{"formula": "Y6FeIn2", "sg": "P-62m", "case": "neutral In monovacancy, 27-atom cell", "xc": "DFT-PBEsol", "electronic density of states near the Fermi level (within about 0.4 eV) [states/eV per atom]": 1.179, "net spin magnetisation per cell [Bohr magnetons]": 0.000, "highest spin moment of any atom [Bohr magnetons]": 0.000}
{"formula": "Fe4Pt3Co", "sg": "P-1", "xc": "r2SCAN+rVV10", "electronic density of states near the Fermi level (within about 0.4 eV) [states/eV per atom]": 0.616, "spin polarization P close to the Fermi level [%]": -61.99, "highest spin moment of any atom [Bohr magnetons]": 3.309}
{"formula": "Ca2Pd2Bi(100) surface", "sg": "P4/mbm", "case": "3.9 Å film", "xc": "rev-vdW-DF2", "WF [eV]": 3.2}
{"formula": "NbCrN", "sg": "P4/nmm", "case": "neutral N vacancy, 24-atom cell", "xc": "OFR2", "electronic density of states near the Fermi level (within about 0.4 eV) [states/eV per atom]": 0.461}
{"formula": "TiWMoAl9", "sg": "Fmm2", "case": "neutral Al monovacancy (next to 8 Al, 1 Mo, 1 Ti and 2 W), 36-atom cell, from the pure elements", "xc": "DFT-r2SCAN", "ΔEf [eV]": 0.9}
{"formula": "Sr2Sn3O8", "sg": "C2/m", "case": "Br substituting for O (site 2 of 3), 1 in 16", "xc": "DFT-r2SCAN", "unit-cell parameter a [Å]": 12.30, "unit-cell edge length b [Å]": 6.662, "c-axis lattice parameter [Å]": 5.430, "mean dopant–neighbour distance over the 2 closest atoms [Å]": 2.743, "per-atom volume change ΔV/V0 [%]": 5.601}
{"formula": "La3AgO6", "sg": "P2/m", "xc": "r2SCAN+D3(BJ)-ATM", "calculated bandgap energy [eV]": 1.5}
{"formula": "Ti2Pt3Zn2", "sg": "R-3m", "case": "(0001) surface, 6.6 Å film", "xc": "DFT-HSE06", "remark": "doubtful: it includes the strain energy of another functional's geometry", "specific surface energy [J/m²]": 0.9}
{"formula": "ordered Mg0.4Cd0.6Se0.2Te0.8(11-20) surface", "sg": "R3m", "case": "6.8 Å film", "xc": "DFT-HSE06", "calculated smallest direct gap [eV]": 2.526}
{"formula": "TiNbC2", "sg": "P4/mmm", "case": "(110) surface, 8.8 Å film", "xc": "optB88-vdW", "electronic density of states near the Fermi level (within about 0.2 eV) [states/eV per atom]": 0.260}
{"formula": "Au5Ag2In3(001) surface", "sg": "C2/c", "case": "7.7 Å film", "xc": "SOGGA", "remark": "doubtful: it includes the strain energy of another functional's geometry", "specific surface energy [J/m²]": 1.0}
{"formula": "Ag2SnTiS4", "sg": "Pmn21", "xc": "DFT-PBEsol", "volume [A^3/atom]": 23}
{"formula": "In3GaN4", "sg": "R-3m", "case": "(11-20) surface, 6.4 Å film", "xc": "DFT-r2SCAN", "specific surface energy [J/m²]": 1.6}
{"formula": "MgScCu2Ga2", "sg": "P-3m1", "case": "neutral antisite Ga on the Sc sublattice, 36-atom cell", "xc": "r2SCAN+rVV10", "electronic density of states near the Fermi level (within about 0.4 eV) [states/eV per atom]": 0.345}
{"formula": "Cu2Si", "sg": "P-62m", "case": "(10-10) surface, 21.9 Å film", "xc": "PET-MAD-S 1.6 (machine-learned potential)", "specific surface energy [J/m²]": 1.2}
{"formula": "NbPd6Cu", "sg": "P4/mmm", "case": "Co substituting for Cu, 1 in 4", "xc": "BEEF-vdW", "electronic density of states near the Fermi level (within about 0.4 eV) [states/eV per atom]": 0.779, "spin polarization P close to the Fermi level [%]": -12.40, "net spin magnetisation per cell [Bohr magnetons]": 2.979, "highest spin moment of any atom [Bohr magnetons]": 2.139}